Computed values

r2SCAN predicts that nickel manganese chromium oxide (NiMn2Cr2O8) [C2/m] has a ρ_calc of 5.24 g/cm^3, a signed distance to the hull of all other phases (positive above) of 101 meV atom⁻¹ and a cohesive energy (E_coh) of 5.11 eV per atom.
r2SCAN predicts that MoGeSi [Pnma] has a ρ_calc of 7.32 g/cm^3, a signed distance to the hull of all other phases (positive above) of -7 meV atom⁻¹, a cohesive energy (E_coh) of 5.04 eV per atom and an electronic DOS g(EF) of 0.10 per eV per atom.
r2SCAN gives Sc2SnC [P63/mmc] a ρ_calc of 5.01 g/cm^3, a signed distance to the hull of all other phases (positive above) of -36 meV atom⁻¹ and an electronic DOS g(EF) of 0.42 per eV per atom.
PBE predicts that the Zr-Bi compound Zr5Bi3 [C2/c] has a ρ_calc of 9.37 g/cm^3, a signed distance to the hull of all other phases (positive above) of 19 meV atom⁻¹, a cohesive energy (E_coh) of 5.16 eV per atom and an electronic DOS g(EF) of 0.71 per eV per atom.
r2SCAN predicts that iron gallium oxide (Fe3GaO6) [Pna21] has a ρ_calc of 5.27 g/cm^3, a signed distance to the hull of all other phases (positive above) of 27 meV atom⁻¹ and a cohesive energy (E_coh) of 5.15 eV per atom.
r2SCAN+U+rVV10 predicts that palladium molybdenum chloride (Pd3Mo2Cl12) [P2/m] has a ρ_calc of 4.16 g/cm^3.
r2SCAN predicts that the Lu-Ir-Ga compound LuIrGa2 [Cmcm] has a ρ_calc of 11.99 g/cm^3, a signed distance to the hull of all other phases (positive above) of 17 meV atom⁻¹, a cohesive energy (E_coh) of 5.09 eV per atom and an electronic DOS g(EF) of 0.52 per eV per atom.
r2SCAN predicts that Bi2TcO5 [C2/c] has a ρ_calc of 9.06 g/cm^3, a signed distance to the hull of all other phases (positive above) of 11 meV atom⁻¹ and a cohesive energy (E_coh) of 4.56 eV per atom.
r2SCAN+rVV10 gives dipotassium hexafluororhenate [P-3m1] a ρ_calc of 4.84 g/cm^3 and a cohesive energy (E_coh) of 4.49 eV per atom.
PBE predicts that thorium cobalt germanide (ThCo2Ge2) [I4/mmm] has a ρ_calc of 9.75 g/cm^3, a signed distance to the hull of all other phases (positive above) of -65 meV atom⁻¹, a cohesive energy (E_coh) of 5.36 eV per atom and an electronic DOS g(EF) of 0.63 per eV per atom.
r2SCAN predicts that lithium magnesium iron hydride (LiMgFeH7) [C2221] has a ρ_calc of 2.30 g/cm^3, a signed distance to the hull of all other phases (positive above) of 36 meV atom⁻¹ and a cohesive energy (E_coh) of 2.65 eV per atom.
r2SCAN gives thallium radium oxide (Tl2RaO4) [Fd-3m] a ρ_calc of 9.14 g/cm^3, a signed distance to the hull of all other phases (positive above) of 57 meV atom⁻¹ and a cohesive energy (E_coh) of 3.74 eV per atom.
r2SCAN+rVV10 predicts that cesium sodium titanium oxide (CsNaTiO3) [Cmcm] has a ρ_calc of 4.50 g/cm^3, a signed distance to the hull of all other phases (positive above) of -11 meV atom⁻¹ and a cohesive energy (E_coh) of 5.26 eV per atom.
PBE predicts that Hf4TiN4Cl [P-3m1] has a ρ_calc of 10.34 g/cm^3, a signed distance to the hull of all other phases (positive above) of 18 meV atom⁻¹, a cohesive energy (E_coh) of 6.93 eV per atom and an electronic DOS g(EF) of 0.40 per eV per atom.
r2SCAN gives the Ca-In compound Ca3In [Fm-3m] a ρ_calc of 3.01 g/cm^3, a signed distance to the hull of all other phases (positive above) of 112 meV atom⁻¹, a cohesive energy (E_coh) of 2.44 eV per atom and an electronic DOS g(EF) of 0.78 per eV per atom.
r2SCAN+U gives potassium iron oxide (K2FeO3) [Cmcm] a ρ_calc of 3.30 g/cm^3.
r2SCAN+rVV10 gives thorium titanium silicide (ThTiSi) [P4/nmm] a ρ_calc of 7.87 g/cm^3, a cohesive energy (E_coh) of 5.99 eV per atom and an electronic DOS g(EF) of 0.823 per eV per atom.
r2SCAN+rVV10 predicts that defect chalcopyrite magnesium gallium selenide has a ρ_calc of 4.54 g/cm^3, a signed distance to the hull of all other phases (positive above) of -8 meV atom⁻¹ and a cohesive energy (E_coh) of 3.59 eV per atom.
r2SCAN predicts that KAcF4 [Pmn21] has a ρ_calc of 5.39 g/cm^3, a signed distance to the hull of all other phases (positive above) of 26 meV atom⁻¹ and a cohesive energy (E_coh) of 5.34 eV per atom.
r2SCAN gives CsICl [I4/mmm] a ρ_calc of 3.54 g/cm^3, a signed distance to the hull of all other phases (positive above) of -7 meV atom⁻¹ and a cohesive energy (E_coh) of 2.60 eV per atom.
PBE predicts that SrBeF4 [P4/nbm] has a ρ_calc of 3.73 g/cm^3, a signed distance to the hull of all other phases (positive above) of 37 meV atom⁻¹ and a cohesive energy (E_coh) of 5.25 eV per atom.
r2SCAN predicts that the Ta-Co-Be compound Ta4CoBe [P4/mcc] has a ρ_calc of 14.52 g/cm^3, a signed distance to the hull of all other phases (positive above) of 27 meV atom⁻¹, a cohesive energy (E_coh) of 6.88 eV per atom and an electronic DOS g(EF) of 0.85 per eV per atom.
r2SCAN gives the Cs-Pt-Tl compound CsPt3Tl [Cmcm] a ρ_calc of 10.70 g/cm^3, a cohesive energy (E_coh) of 4.08 eV per atom and an electronic DOS g(EF) of 0.55 per eV per atom.
r2SCAN gives rubidium mercury chloride (RbHgCl3) [Pm-3m] a ρ_calc of 4.41 g/cm^3, a signed distance to the hull of all other phases (positive above) of 39 meV atom⁻¹, a cohesive energy (E_coh) of 2.39 eV per atom and an electronic DOS g(EF) of 0.03 per eV per atom.